Simulation summary

CoCrMnSi (space group F-43m, #216), neutral vacant chromium site (VCr), 32-atom cell by r2SCAN (remark: doubtful: the run may have ended in a false, metastable or unconverged electronic or spin state) → density of states within about 0.4 eV of the Fermi level 0.444 states/eV per atom, spin polarisation near the Fermi level 49.65 %, net spin moment of the cell 57.83 μB, largest spin moment on one atom 3.557 μB
CoGeNi, thin film exposing the (10-10) face, about 11 Å thick (on the ordered crystal's own axes), with Ir for the outermost Co by r2SCAN → density of states within about 0.2 eV of the Fermi level 0.700 states/eV per atom, spin polarisation near the Fermi level -36.02 %, largest spin moment on one atom 1.373 μB
SiSbTe3 (space group R-3) by LDA (remark: doubtful: it includes the strain energy of another functional's geometry) → energy of formation -0.08 eV per atom
(101) BaO₂Y₂ surface (space group I4/mmm, #139), 7.7 Å film by SevenNet-0 (machine-learned potential) → surface energy 0.39 J/m²
(11-20) AlC₂MgV₄ surface (space group P-6m2, #187), 7.3 Å film by LDA → density of states within about 0.2 eV of the Fermi level 0.849 states/eV per atom
CsKPdH4 (space group I-4m2), (100) surface, 12.1 Å film by r2SCAN → electron affinity 1.56 eV
(110) Mo₂RuV₃ surface (space group P4/mmm, #123), 4.3 Å film by r2SCAN → mean distance to the nearest neighbour 2.458 Å, distance between the film's outermost nuclei 2.002 Å, shortest distance between two atoms 2.418 Å
Mo₂Se₈VW (space group Pmm2, #25), neutral vacant selenium site (Va_Se) (next to 2 Mo and 1 V), 24-atom cell, from the pure elements by HSE06 (remark: doubtful: it includes the strain energy of another functional's geometry) → defect formation energy 2.32 eV
Al₄CuPd₂ (space group P4/mmm, #123), substitutional cadmium impurity at the aluminum site (CdAl), 1 in 16 by HSE06 (remark: doubtful: it includes the strain energy of another functional's geometry) → substitution energy 0.95 eV
SSe₃Zr₂ (space group Pmn2₁, #31) by rVV10 → volume 25.7 Å³ per atom
Au₄Hf (space group Fmmm, #69) by LDA → volume 17.3 Å³ per atom
(10-10) Ge₂Ru₃Sc₃Si surface (space group P-62m, #189), 17.9 Å film by PBEsol → density of states within about 0.2 eV of the Fermi level 0.428 states/eV per atom
(110) LaNi₃Zn₂ surface (space group Cmcm, #63), 12.2 Å film by HSE06 → calculated band gap 0.00 eV
AsAuC₂Zr₄ (space group P-6m2, #187), substitutional molybdenum impurity at the zirconium site (MoZr) (site 2 of 2), 1 in 16 by HSE06 → substitution energy 1.58 eV
In4Ga3BP8 (space group P2), neutral In vacancy (site 2 of 4), 32-atom cell by TASK (remark: doubtful: the moment doesn't fit the electron count, so bands are partly filled on this k-mesh) → net spin moment of the cell 1.565 μB, largest spin moment on one atom 0.342 μB
Ag₃Al₂Cu, thin film exposing the (110) face, about 9 Å thick (on the ordered crystal's own axes), with Au for the outermost Ag by vdW-DF2 (remark: doubtful) → density of states within about 0.2 eV of the Fermi level 0.304 states/eV per atom